With r²SCAN+rVV10, we obtain for amorphous Al₂O₃ with F (rearranged, 0.9 HF adsorbed per nm²) (lateral cell area of 1.11 nm²) (remark: a rebuilt layer, which a real surface needn't reach; from a provisional projection; one patch of a glass that a learned potential made) a mean ICOHP for F-Al pairs where the added F binds to 1 Al of -7.71 eV and a mean BO(F–Al) by ICOBI, added F bonded to 1 Al of 0.64. Calculations on AlN(10-10), with one NH2 on each top Al and one H on each top N, after replacing 1.1 NH2 per nm² by F (0.93 nm² cell) with r²SCAN+rVV10 (remark: from a provisional projection) yield a mean ICOHP for F-Al pairs where the added F binds to 1 Al of -7.31 eV and a mean BO(F–Al) by ICOBI, added F bonded to 1 Al of 0.57. With r²SCAN+rVV10, we obtain for F-adsorbed Al(110) (θ = 8.9 F/nm², initially adsorbate-free surface) (lateral cell area of 0.90 nm²) (remark: a rebuilt layer, which a real surface needn't reach; from a provisional projection) an ICOHP averaged over the bonds from added F to its Al neighbours (2 bonded, one or more over 0.6 Å higher than the F) of -4.83 eV and an average F-Al bond order (ICOBI) for added F bonded to 2 Al (at least one of them more than 0.6 Å above the F) of 0.37. Calculations on initially bare RuAl(110), after adsorbing 23.9 F per nm² (1.00 nm² cell) with r²SCAN+rVV10 (remark: a rebuilt layer, which a real surface needn't reach; from a provisional projection; r2SCAN+rVV10's magnetism here may be an artefact) yield a mean ICOHP for F-Al pairs where the added F binds to 2 Al of -5.21 eV and a mean BO(F–Al) by ICOBI, added F bonded to 2 Al of 0.38. With r²SCAN+rVV10, we obtain for initially bare NiAl(110), after adsorbing 1.1 F per nm² (0.92 nm² cell) (remark: from a provisional projection) a mean ICOHP for F-Al pairs where the added F binds to 1 Al of -6.78 eV and a mean BO(F–Al) by ICOBI, added F bonded to 1 Al of 0.56.